Computed values

Hf3PtS8 [P2/m, monoclinic] by optB88-vdW → average electron effective mass 0.70 m0
Ca4BiAsO [Cmcm, orthorhombic] by PBEsol → average electron effective mass 0.23 m0
Mg4CdHgSe6 [P1] by PBEsol → average electron effective mass 0.15 m0
SrCaGeS4 [Fdd2] by r2SCAN → average electron effective mass 0.66 m0
HgPtCl6 [C2/m, monoclinic] by vdW-DF2 → average electron effective mass 2.11 m0
Mg2Ga4SnGeN8 [Amm2, orthorhombic] by PBEsol → average electron effective mass 0.14 m0
LaY2In3Se6 [C2/m, monoclinic] by optPBE-vdW (remark: doubtful) → average electron effective mass 0.89 m0
ScAgF4 [P21/c, monoclinic] by PBEsol → average electron effective mass 0.63 m0
MgBi2Te4 [R-3m] by GAM → average electron effective mass 0.14 m0
MgGa2HfO6 [R3, rhombohedral] by r2SCAN-L → average electron effective mass 0.39 m0
TiCl2 [R3m], sheet, 1 layer by rVV10 → average electron effective mass 1.96 m0
W3MoS8 [Pm, monoclinic], 2D sheet, 1-layer slab by rev-vdW-DF2 → average electron effective mass 0.41 m0
BTeS [P-1, triclinic] by r2SCAN+D3(BJ) → average electron effective mass 0.31 m0
SrI2 [R-3m, rhombohedral] by LDA → average electron effective mass 0.59 m0
SrCaSb2O2Se3 [Cm, monoclinic] by PBEsol (remark: doubtful) → average electron effective mass 0.34 m0
ZrSe2 [R-3m, rhombohedral], 2D sheet, 1-layer slab by r2SCAN+D3(BJ) → average electron effective mass 0.41 m0
ScSiTe3 [P-31m, trigonal] by rev-vdW-DF2 → average electron effective mass 0.49 m0
Ca2CoTeO6 [P21/c, monoclinic] by r2SCAN+rVV10 → average electron effective mass 2.50 m0
KRbSnI6 [Pc, monoclinic] by PBEsol → average electron effective mass 0.59 m0
BaSr3Sn2O8 [Amm2, orthorhombic] by r2SCAN → average electron effective mass 0.37 m0
Y3GaAl3N7 [Cm, monoclinic] by r2SCAN → average electron effective mass 0.31 m0
Cs2AgCoI2Cl4 [C2/m, monoclinic] by r2SCAN → average electron effective mass 1.98 m0
SrZn2F6 [C2/m, monoclinic] by PBEsol → average electron effective mass 0.55 m0
InAl3P2Sb2 [R3m, rhombohedral] by r2SCAN → average electron effective mass 0.14 m0